Simulation summary

- CrMn5 [Amm2]: DFT-PBEsol calculated Eg 0.00 eV
- HfZr2Ru3(10-10) surface [#164], 11.8 Å film: HISS calculated Eg 0.00 eV
- Fe2PdAl2B2(100) surface [#65], 7.2 Å film: DFT-r2SCAN calculated Eg 0.00 eV
- Ca2BiF [#14]: r2SCAN+SOC calculated Eg 1.12 eV
- PtGe2, (110) film, about 11 Å thick, with Pd for the outermost Pt: DFT-HSE06 calculated Eg 0.00 eV
- calcium perrhenate [#12]: GAM calculated Eg 3.87 eV
- CuHfNS(11-20) surface [#166], 5.4 Å film: DFT-HSE06 calculated Eg 1.39 eV
- BaV2MoO8 [#12]: DFT-r2SCAN calculated Eg 0.00 eV
- MgTi [#129]: r2SCAN+rVV10 calculated Eg 0.00 eV
- SrAl, film, in (10-10) orientation,, about 12 Å thick, with Zn for the outermost Al: DFT-HSE06 calculated Eg 0.00 eV
- ZrWCoSi2(100) surface [#119], 3.7 Å film: PBEsol+DMFT calculated Eg 0.00 eV
- K4ZnSb2(10-10) surface [#166], 8.6 Å film: HISS+SOC calculated Eg 0.92 eV
- Ca2OPo [#129]: DFT (LDA) calculated Eg 1.79 eV
- BaMnPtO6(11-20) surface [#149], 10.2 Å film: DFT-HSE06 calculated Eg 1.24 eV
- CaVAs2O8 [#12]: EV93 calculated Eg 0.31 eV
- Ca3Pt4Ga2 [C2/m]: mTASK calculated Eg 0.00 eV